First-principles data

Compound & Space group & System & Functional & Remark & Result \\
\hline
In-Ga-Zn oxide (amorphous, 2:3:1 metal atomic ratio) & - & O atom (bonded to 1 In and 2 Ga; 3.13 Å from the defect) at interstitial H (charge -1; as a hydroxyl; nearest metals In at 2.6 Å, Ga at 2.6 Å, In at 2.7 Å, Ga at 2.8 Å and In at 2.8 Å) & r2SCAN & such values missed their lab check; a learned potential made the glass; metals trap two of the electrons, and in HSE06 such forms are almost never as stable as charge +1; includes a lasting rearrangement of the glass & ¹⁷O quadrupole coupling C_Q (eQV_zz/h) 2.67 MHz; electric-field-gradient (EFG) asymmetry η 0.89 \\
bare hexagonal La2O3(0001) & - & Si atom (bonded to N and 3 C) of intact adsorbed SiMe3(NMe2), coverage 0.83 per nm² & r2SCAN on r2SCAN+rVV10 geometries & - & Bader charge on Si in the ground state 2.86 e \\
pristine AlN (10-10) facet & - & surface Al atom (bonded to 3 N, and to N of the adsorbate; 0.1 Å above the adsorbate-free surface's top heavy atom; Al-N 1.81 to 1.93 Å, Al-adsorbate N 1.93 Å) beside reacted Sn(NMe2)4 (split into C4H12N2Sn (on Al and N), C2H6N (on Al and N) and C2H6N (on Al)), surface coverage 0.59 nm⁻² & PBEsol ΔSCF on r2SCAN+rVV10 geometries & its lab check passed, but had no case like this; its calibration, in a metal, may not carry over; other products may be lower & Al 2p3/2 binding energy (referenced to the vacuum level of the adsorbate-free surface, calibrated to one measured line) 77.22 eV \\
I-substituted InGaZnO4 (R3m, 2.78% of the O sublattice, 1.4×10²¹ cm⁻³) & - & Ga and Zn in different layers, q = 0 dopant with periodic images, nearest neighbors 1 Ga and 3 Zn, r2SCAN lattice of the undoped host, no SOC & LAK on r2SCAN geometries & not checked against measurements & EF relative to the CB edge 1.302 eV \\
alpha-Al2O3 & R-3c, #167 & complex of a Mg atom occupying an Al lattice site and an Al-site vacancy (Mg_Al–V_Al), charge-state-specific ground-state geometry & DD-r2SCAN & the pair may not be bound; not checked against measurements & relaxation volume of the defect with charge -3, electron chemical potential at the VBM 10.9 Å^3; V_rel (q = -3, EF = CBM) -13.3 Å^3 \\
amorphous In-Ga-Zn oxide (In:Ga:Zn = 4:1:1) & - & O atom (neighbours In at 2.03 Å (which has 5 O), In at 2.11 Å (5 O), In at 2.19 Å (4 O); 2.59 Å from the defect) at an O vacancy (charge +2; the missing O was bonded to 3 In; nearest metals In at 2.3 Å, In at 2.5 Å, In at 2.8 Å, In at 3.0 Å and In at 3.1 Å), 1 eV broadening, energy scale calibrated to ZnO's measured peak & r2SCAN with a full core hole & not checked against measurements; a learned potential made the glass & X-ray absorption cross-section σ at O K-edge peak 1 of 3 0.91 Mb; σ_peak (O K-edge, 2nd of 3 peaks) 0.71 Mb; σ_peak (O K-edge XAS, peak 3 of 3) 0.44 Mb \\
gaseous PH2(NH2) & - & name: aminophosphine & binary-encounter-Bethe (BEB) theory on G0W0 levels//ωB97X-D3(BJ) & not checked against measurements & electron-impact ionization rate constant (Maxwellian EEDF, Te = 2 eV) 2.6e-16 m³/s; electron-impact ionization rate constant (Maxwellian EEDF, Te = 3 eV) 2e-15 m³/s; electron-impact ionization rate constant (Maxwellian EEDF, Te = 5 eV) 1.2e-14 m³/s; electron-impact ionization rate constant (Maxwellian EEDF, Te = 10 eV) 5.7e-14 m³/s \\
clean diamond(001)-2×1 & - & neutral P atom on C's site, periodic surface cell, 1.01 nm² & rev-vdW-DF2//r2SCAN+rVV10 & r2SCAN+rVV10 missed its lab check; a carrier lies partly on the slab's underside; a structure isn't fully relaxed; its electronic state is in doubt; the reference's carrier lies at the surface, so it depends on that one's depth & ΔE_seg (L9 → L2), <0 favourable -3.03 eV \\
adsorbate-free Cu(100) & - & reaction AlMe3 → AlMe2* + Me* (dissociative adsorption), periodic surface cell, 1.01 nm² & transition-state theory on r2SCAN+rVV10 & this method missed its lab check on barriers; the saddle may be that of another motion & log₁₀ of the first-order rate constant for reaction from the adsorbed state, in s⁻¹, at 100 °C 9.0; log₁₀ of the first-order rate constant for reaction from the adsorbed state, in s⁻¹, at 200 °C 9.8; log₁₀ of the first-order rate constant for reaction from the adsorbed state, in s⁻¹, at 300 °C 10.3; log₁₀ of the first-order rate constant for reaction from the adsorbed state, in s⁻¹, at 400 °C 10.7 \\
a bilayer of SnSSe (Se-Sn-S from the bottom) on PtSe2 in AbC CaB stacking & - & sites lettered from the bottom, anions in capitals, strained to a common lattice & r2SCAN+rVV10 & not checked against measurements & E_rel (reference: AbC AbC stacking) 82.80 meV per unit cell; vertical distance between the nearest atomic planes of adjacent layers 3.822 Å; potential step ΔV (upper minus lower vacuum) -243.7 mV \\
reaction Ru(chd)(CO)3(g) + 1/2 O2(g) → Ru(s) + C6H6(g) + 3 CO(g) + H2O(g) & - & chd: 1,3-cyclohexadiene & RPBE//rev-vdW-DF2 & this method missed its lab check, putting depositions too far uphill & electronic contribution to the reaction energy -0.20 eV; reaction free energy at 200 °C with each gas at 1 bar -2.81 eV; reaction free energy at 300 °C with each gas at 1 bar -3.31 eV; reaction free energy at 400 °C with each gas at 1 bar -3.80 eV \\
In-Ga-Zn oxide (amorphous, 2:1:3 metal atomic ratio) & - & O atom (bonded to 1 In and 3 Zn; 2.91 Å from the defect) at an O vacancy holding one H (charge +1; as H on metal; the missing O was bonded to 3 In and 1 Zn; nearest metals In at 2.0 Å, Zn at 2.3 Å, In at 2.4 Å, In at 2.5 Å and Zn at 2.8 Å) & HSE06 on r2SCAN geometries & such values missed their lab check; a learned potential made the glass & ¹⁷O quadrupole coupling C_Q (eQV_zz/h) 2.87 MHz \\
beta-Si3N4 & - & Er atom occupying a Si lattice site (Er_Si), charge state -1 & r2SCAN + T-matrix & not checked against measurements; the defect's scattering is probably a little low; a charged defect's resonance can depend on the cell's size; this method makes the pure crystal's conductivity far too high & f_res,min from the phonon scattering phase shifts, sharp or broad resonance 2.4 THz \\
amorphous InGaZnO4 with an amorphous HfO2 overlayer & - & O vacancy (charge +2; 3.7 Å into the amorphous HfO2 from the interface; nearest its centre are O at 1.3 Å, Hf at 2.0 Å and O at 2.1 Å) in a stack & PBEsol on HSE06 geometries & atoms' shifts narrowly missed their lab check; one small model of the interface; includes a wider rearrangement of the stack & initial-state contribution to the defect-induced O 1s binding-energy shift of an atom 1.3 Å from the defect's center 0.60 eV; initial-state contribution to the defect-induced Hf 4f binding-energy shift of an atom 2.0 Å from the defect's center 0.66 eV; initial-state contribution to the defect-induced O 1s binding-energy shift of an atom 2.1 Å from the defect's center 0.34 eV; initial-state contribution to the defect-induced Hf 4f binding-energy shift of an atom 2.3 Å from the defect's center 0.16 eV; initial-state contribution to the defect-induced O 1s binding-energy shift of an atom 2.3 Å from the defect's center 0.25 eV; initial-state contribution to the defect-induced O 1s binding-energy shift ΔEB of an individual atom 2.4 Å from the defect center (algebraically lower of 2 distinct shifts at that distance) 0.13 eV \\
bare TiN(100) & - & C atom (in C2H6N; bonded to 3 H and N; one of 2 alike) of the adsorbed product of the step ZrCp(NMe2)3 → Zr(C5H5)(NMe2)2* + NMe2*, coverage 0.86 per nm² & r2SCAN ΔSCF on r2SCAN+rVV10 geometries & its lab check passed, but had no case like this; the program warned about the relaxation's electronic state; the product may have lower forms; the hole is probably overscreened in this small cell & C 1s core-level binding energy relative to EF (calibrated against one experimental peak) 286.21 eV \\
gas-phase reaction Zr(tBu)(OMe)3 → Zr(OMe)3 + tBu & - & - & a collision-limit estimate on r2SCAN-D4//PBE0-D3(BJ) & not checked against measurements & log10 of the upper limit to the high-pressure-limit rate constant (s⁻¹) at 300 °C -0.1 \\
α-cristobalite SiO2(101) with 4.9 single silanols per nm² & - & band of the bend of OH bonded to Hf and Si (one mode per cell) at the reacting site after the step La-O-H* + HfCl4 → La-O-HfCl3* + HCl (earlier: LaCp3 binds at O-H and loses Cp as CpH, then H2O replaces the grafted group's Cp with OH, releasing CpH (twice)), 1.6 nm² cell & r2SCAN+rVV10 & such values missed their lab check in r2SCAN+rVV10; the product may have lower forms & wave number (harmonic) 1075 cm⁻¹ \\
In-Ga-Zn oxide (amorphous, 1:3:2 metal atomic ratio) & - & O atom (neighbours Ga at 1.85 Å (which has 4 O), Ga at 1.88 Å (4 O), Zn at 1.96 Å (4 O); 3.54 Å from the defect) at an O vacancy (charge 0; the missing O was bonded to 1 Ga and 3 Zn; nearest metals Zn at 1.2 Å, Ga at 1.4 Å, Zn at 3.0 Å, Zn at 3.2 Å and Ga at 3.2 Å) & r2SCAN ΔSCF & not checked against measurements; a learned potential made the glass; includes a lasting rearrangement of the glass & oxygen 1s core-level binding energy minus its mean value in the film without defects -0.05 eV \\
wurtzite-type GaN with beryllium substituted on 8.33% and hafnium on 8.33% of the cation sites & - & stress-free, Ga40Be4Hf4N48 SQS supercell, one configuration, monodomain & LDA & the same calculation in r2SCAN+rVV10 missed its lab check & piezoelectric tensor component d33 4.1 pm/V; piezoelectric tensor component d31 -2.0 pm/V; piezoelectric tensor component d15 -3.3 pm/V; substrate-clamped piezoelectric response d33,f along c 2.87 pm/V \\
TaB2 & P6/mmm & Cl trapped at a vacancy of B & r2SCAN+rVV10 on rescaled r2SCAN geometries & not checked against measurements; the real crystal is probably full of vacancies, unlike this ideal one; the small cell strains the interstitial, raising its energy & log10 of the vacancy-to-host-atom ratio at which half of the chlorine is trapped at 100 °C -34.3; log10 of the vacancy-to-host-atom ratio at which half of the chlorine is trapped at 400 °C -19.4; log10 of the vacancy-to-host-atom ratio at which half of the chlorine is trapped at 800 °C -12.6 \\
wurtzite-type GaN with magnesium substituted on 12.5% and germanium on 12.5% of the cation sites & - & zero pressure, single Ga36Mg6Ge6N48 SQS realization, uniform (no nucleation or domain walls) switching through the layered hexagonal structure & r2SCAN & the same calculation in r2SCAN+rVV10 missed its lab check; real films switch at far lower fields & intrinsic Ec from the steepest slope of the path (forward) 40.2 MV/cm; backward intrinsic coercive field (maximum-slope estimate from the switching path) 40.3 MV/cm \\
pristine In0.5Ga0.5As (110) facet & - & O atom (bonded to H and C, and to Ga of the surface) of intact adsorbed iPrOH, surface coverage 0.69 nm⁻² & HSE06 ΔSCF on r2SCAN+rVV10 geometries & not checked against measurements; the alloy is an ordered stand-in & ΔBE of O 1s with respect to O bonded to H and C in isolated gas-phase iPrOH -0.43 eV \\
CH2NH2 adsorbed on Al/Cu-terminated η2-CuAl(001) (axes b < c < a) & - & - & rev-vdW-DF2 & - & d_min(C–Al), adsorbate C to surface Al 2.05 Å; d_min(N–Al), adsorbate N to surface Al 2.05 Å; intra-adsorbate C–H bond length 1.10 Å; intra-adsorbate C–N bond length 1.51 Å; intra-adsorbate N–H bond length 1.03 Å \\
In-Ga-Zn oxide (amorphous, 1:4:1 metal atomic ratio) & - & O atom (neighbours Ga at 1.80 Å (which has 4 O), Ga at 1.94 Å (4 O), Zn at 1.97 Å (5 O)), no defects, quench #2, broadening = 1 eV, energy calibrated to expt. ZnO peak & r2SCAN with half a core hole & not checked against measurements; a learned potential made the glass & X-ray absorption cross-section σ at O K-edge peak 1 of 3 0.99 Mb; σ_peak (O K-edge, 2nd of 3 peaks) 0.84 Mb; σ_peak (O K-edge XAS, peak 3 of 3) 1.13 Mb \\
Ta substituting for Al at the (211) twin boundary in θ-CuAl2 & - & one solute atom per 0.74 nm² & RPBE & not checked against measurements & change in ideal work of separation per segregant atom, Rice-Wang thermodynamic model, segregant remaining at its as-fractured site (negative if embrittling) 1.46 eV \\
interstitial O near the a-HfO2/a-In2O3 interface & - & amorphous In2O3 side of interface 1, depth 1.0 Å, bound to 1 Hf and 2 In in the +2 charge state, 2 Hf and 2 In in the -2 state & HISS & one site in one model; the glass itself may hold the carrier; the defect moves or rebonds away from this site; not converged with the cell's size; its depth differs with its charge; the same calculation in HSE06 missed its lab check & (0/-2) charge transition level above the a-In2O3 VBM 2.25 eV \\
dissociation of adsorbed CpH into adsorbed Cp and H on Si/Ti-terminated Ti5Si3(0001) & - & - & r2SCAN+rVV10//rev-vdW-DF2 & the same calculation in rev-vdW-DF2 missed its lab check; run without spin, with rev-vdW-DF2's change with spin added; the program warned about an electronic state & activation energy from the adsorbed reactant 0.58 eV; transition-state level on the energy profile, with the gas-phase reactant as zero -1.80 eV \\
amorphous InGaZnO4 (cooled at 3 K/ps) & - & O atom (of those within 4 Å) whose 1s level changes most at an O vacancy (charge +2) & LAK ΔSCF on r2SCAN geometries & not checked against measurements; a learned potential made the glass; without the cell's charged background, about 0.2 eV higher per unit of positive charge; some sites aren't minima in HSE06; some sites include a lasting rearrangement of the glass & O 1s ⟨ΔEb⟩ over 38 sites (zero at the mean O binding energy of the film without defects) 0.33 eV; lowest O 1s core-level shift among 38 sites, relative to the mean O 1s binding energy of the defect-free film -0.43 eV; O 1s BE shift vs. the defect-free film's O mean (highest of 38 sites) 1.24 eV; O 1s core-level shift (CLS) from the mean O 1s binding energy of the defect-free film, averaged over the 4 sites with 2 In and 2 Ga nearest neighbours 0.36 eV; ΔEB(O 1s) relative to the O average in the defect-free film (mean of the 5 sites coordinated to 2 In, 1 Ga and 1 Zn) 0.35 eV; mean O 1s core-level binding-energy shift over the 3 sites bonded to 3 In (relative to the O mean in the defect-free film) -0.03 eV \\
amorphous Ga-Zn oxide (Ga:Zn = 1:1) & - & O atom (neighbours Ga at 1.85 Å (which has 4 O), Zn at 1.93 Å (4 O), Zn at 2.09 Å (3 O), Zn at 2.13 Å (3 O); 3.22 Å from the defect) at an O vacancy (charge 0; the missing O was bonded to 1 Ga and 3 Zn; nearest metals Zn at 1.5 Å, Zn at 1.6 Å, Zn at 1.9 Å, Ga at 1.9 Å and Zn at 3.7 Å), 1 eV broadening, energy scale calibrated to ZnO's measured peak & r2SCAN with a full core hole & such values missed their lab check; a learned potential made the glass & O K-edge absorption onset at a cross section of 0.25 Mb 532.12 eV; spectral centroid Ec of the oxygen K-edge absorption in the range 528 to 548 eV 538.85 eV; energy position of peak 1 of 3 in the O K-edge X-ray absorption near-edge structure 534.1 eV; energy of the 2nd of 3 peaks in the O K-edge XANES 538.2 eV; energy of the 3rd of 3 absorption maxima at the oxygen K edge 542.8 eV \\
freestanding Hf0.5Zr0.5O2 membrane with (101) faces and 6 cation layers, derived from the tetragonal P42/nmc polymorph & - & indexed on a 3.6 × 3.6 × 5.2 Å cell, Hf and Zr in alternate planes, 1×2 cell, bare, doped with 2 La for Hf and 1 O vacancy per 90 Å² cell, dopants in the middle layers & one-shot HSE06 on r2SCAN+rVV10 orbitals and geometries & not checked against measurements; the doped film is only metastable & energy of solution of lanthanum from hexagonal La2O3, forming monoclinic HfO2 0.008 eV per La \\
aqueous conversion of [MoO(C2O4)(OH)(H2O)2] (distorted octahedral, doublet, ligand bound by 2 carboxyl O) to [MoO(C2HO4)(OH)2(H2O)2] (octahedral, doublet, ligand bound by 1 carboxyl O, protonated at carboxyl O) & - & balanced by liquid water; ligand, in any protonation state: oxalate & PBE0-D3(BJ)/SMD//B3LYP-D4 with no outer waters & not checked against measurements & standard Gibbs energy change at 25 °C 27.4 kJ/mol \\
ZB InP & - & In on the P site (In_P), charge-state-specific ground-state geometry & r2SCAN & the spin is unsure & Ω_rel at q = 0 18.8 Å^3; biaxial strain coefficient of the defect formation energy ((001) plane, tensile positive), lowest value over all orientations, charge state 0 -97 meV/%; biaxial strain coefficient of the defect formation energy ((001) plane, tensile positive), highest value over all orientations, charge state 0 -61 meV/%; strain derivative of the defect formation energy for uniaxial stress along [110] (tensile strain positive), charge state 0, minimum over defect orientations -77 meV/%; dE_f/dε for uniaxial stress ∥ [110] (ε > 0 in tension, q = 0, max. over orientations) -19 meV/% \\